crystal	symmetry	case	method	result
MoMnNi14	P4/mmm	Fe substituting for Ni (site 1 of 5), 1 in 28	GGA-PBEsol	electronic density of states near the Fermi level (within about 0.4 eV) 1.330 states/eV per atom; near-EF spin polarization -18.35 %; total spin magnetic moment of the cell 17.31 μB; highest spin moment of any atom 3.103 μB
MgZnGa	P6̄m2, No. 187	-	r2SCAN+D3(BJ)	electronic density of states near the Fermi level (within about 0.4 eV) 0.273 states/eV per atom
Ir₂CoPt	P4mm, No. 99	-	GGA-PBEsol	electronic density of states near the Fermi level (within about 0.4 eV) 1.177 states/eV per atom; near-EF spin polarization -14.00 %; highest spin moment of any atom 1.456 μB
Ti₈Nb₂CrSb₅	C2, No. 5	Sn_Sb (next to 2 Nb and 8 Ti), 1 of 10 replaced	HSE06	electronic density of states near the Fermi level (within about 0.4 eV) 0.582 states/eV per atom
Sc₉Ga₃O₂	P3̄m1, No. 164	Va_Sc (q = 0) (13-fold site), 28-atom host supercell	HSE06	electronic density of states near the Fermi level (within about 0.4 eV) 0.635 states/eV per atom
Ag3AsO4	P-43n	Hg substituting for Ag, 8.33% Hg	GGA-PBEsol	electronic density of states near the Fermi level (within about 0.4 eV) 0.070 states/eV per atom
Hf₃RhCu₂Al₃	P31m, No. 157	-	HSE06	electronic density of states near the Fermi level (within about 0.4 eV) 0.479 states/eV per atom
Ti₂W₇	P3̄m1, No. 164	W-site vanadium (next to 4 Ti and 10 W), 1 of 28 replaced	HSE06	electronic density of states near the Fermi level (within about 0.4 eV) 0.601 states/eV per atom
Y₃Zn₂Al₇	C2/m, No. 12	Zr_Y (16-fold site), 1 of 9 replaced	r²SCAN	electronic density of states near the Fermi level (within about 0.4 eV) 0.358 states/eV per atom
ScPtAg	P4/nmm, No. 129	Va_Sc (q = 0), 24-atom host supercell	HSE12s	electronic density of states near the Fermi level (within about 0.4 eV) 0.395 states/eV per atom
MgHf₅Ir₆	Immm, No. 71	-	HSE06	electronic density of states near the Fermi level (within about 0.4 eV) 0.381 states/eV per atom
TaRh₆Pt₅	Cmmm, No. 65	-	HSEsol	electronic density of states near the Fermi level (within about 0.4 eV) 0.728 states/eV per atom
BaCuSi	P-6m2	-	MS0	electronic density of states near the Fermi level (within about 0.4 eV) 0.645 states/eV per atom
Ti6CoCu5	C2/m	-	r²SCAN	electronic density of states near the Fermi level (within about 0.4 eV) 0.879 states/eV per atom; near-EF spin polarization 20.61 %; highest spin moment of any atom 1.514 μB
Sc₂CoSiGe	C2/m, No. 12	-	r²SCAN	electronic density of states near the Fermi level (within about 0.4 eV) 0.599 states/eV per atom
BaRh₂P₂	I4/mmm, No. 139	Rh_P (q = 0), 25-atom host supercell	LDA	electronic density of states near the Fermi level (within about 0.4 eV) 0.430 states/eV per atom